formula  symmetry  functional  heat of formation [eV per atom]
Au6In3Sb2  P21/c, no. 14  PET-OMat-S (machine-learned potential)  -0.10